First-principles data

When the (11-20) surface of Mg3SSeTe (P3m1) (6.4 Å film) is calculated with HSE06@PBE, the CBM depth below vacuum is 2.98 eV.